Computed values

Crystal & Space group & System & experiment & Method & Remark & Result \\
\hline
ScZrTi2P2 & I4mm & neutral P vacancy (next to 4 Sc, 4 Ti and 1 Zr), 30-atom cell & - & r2SCAN meta-GGA & - & average outward breathing displacement of the defect's nearest neighbours 0.032 Å; maximum host-atom displacement 0.052 Å \\
SrMg$_{2}$Zn$_{2}$O$_{5}$ & C2/m & - & - & MACE-MPA-0 (machine-learned potential) & - & B$_{0}$ 95 GPa \\
LaInAl & P31m & neutral Al interstitial, 27-atom cell & - & HSE06 hybrid DFT & doubtful: the cells may differ in a second way, such as a distortion that only some of them made, so their differences needn't come from the stated change & mean density of states in a window of roughly ±0.4 eV centred on E$_{F}$ 0.349 states/eV per atom \\
CsVI$_{3}$ & P6$_{3}$/mmc & (10$\bar{1}$0) facet, 20.7 Å slab & - & HSE06 hybrid DFT & not the ground state & average nearest-neighbor distance 3.099 Å; film thickness (nucleus to nucleus) 18.89 Å; min. internuclear distance 2.850 Å \\
GaSn2Bi & I-42d & (110) surface, 6.8 Å film & - & DFT (PBEsol) & - & surface energy per unit area 0.50 J/m2 \\
Li$_{2}$SrSe$_{2}$ & P$\bar{3}$m1 & - & - & SG4 & - & B$_{0}$ 39 GPa \\
ZrTi$_{4}$Mn & C2/m & (010) facet, 8.9 Å slab & - & DFT (PBEsol) & - & mean density of states in a window of roughly ±0.2 eV centred on E$_{F}$ 1.395 states/eV per atom \\
Mg$_{2}$Hg$_{4}$S$_{2}$TeSe$_{3}$ & P1 & - & - & r2SCAN meta-GGA & - & heat of formation -0.62 eV per atom \\
Ta6Mo5Co & Immm & (001) surface, 13.5 Å film & - & HSE06 hybrid DFT & - & electron work function 4.78 eV \\
PbCd5S3Se3 & Cm & neutral Se interstitial, 36-atom cell & - & HSE06 hybrid DFT & - & maximum host-atom displacement 1.515 Å \\
MoPd$_{7}$ & I4/mmm & (100) facet, 9.7 Å slab & - & r2SCAN meta-GGA & - & electron work function 4.85 eV \\
Mg$_{2}$Pt$_{5}$Au & Pbam & neutral platinum vacancy (site 2 of 3), relative to the pure elements, supercell of 32 atoms & - & HSE06 hybrid DFT & doubtful: it includes the strain energy of another functional's geometry & E$_{f}$ 1.74 eV \\
Ga$_{2}$PAs & Cm & biaxially strained by +2% in the (010) plane ({110} in cubic notation) & unstrained GaP0.5As0.5 (alloy, F-43m): band gap = 2.05 eV & r2SCAN meta-GGA & - & calculated width of the largest electronic gap close to E$_{F}$ 1.225 eV; calculated gap between the highest occupied and lowest unoccupied levels 1.225 eV \\
thortveitite (Sc$_{2}$Si$_{2}$O$_{7}$) & - & bromine replacing oxygen (site 3 of 3), on 1 of 21 sublattice sites & - & mBEEF & doubtful: it includes the strain energy of another functional's geometry & substitution energy E$_{sub}$ 7.09 eV \\
Hf$_{2}$S$_{3}$Se & Pm & nanosheet, number of layers: 2 & - & HSE06+D3 & - & calculated smallest direct gap 1.714 eV \\
EuCuGa3 & I4mm & (100) surface, 6.3 Å film & - & DFT (PBEsol) & not the ground state & surface energy per unit area 1.18 J/m2 \\